Simulation summary

BiTeI, Si at the Bi position in a sheet, +0.75% in-plane biaxial strain, 14.3% Si doping by PBE → total magnetization of the cell 1 μ_B, maximum local spin moment 0.184 μ_B
ordered Hf0.5Zr0.5O2 (#7), La at the Zr position, substitution level 1/4 by PBEsol → total magnetization of the cell 0.999 μ_B, maximum local spin moment 0.165 μ_B
In2Al2AsPSb2 (#25), Sn at the Al position (next to 2 P and 2 Sb), 25% Sn doping by PW91 (remark: doubtful) → total magnetization of the cell 0.396 μ_B, maximum local spin moment 0.048 μ_B
ordered Ge0.5Sn0.5O2 (#65), neutral Ge vacancy, periodic cell with 24 atoms by AM05 → total magnetization of the cell 4 μ_B, maximum local spin moment 0.482 μ_B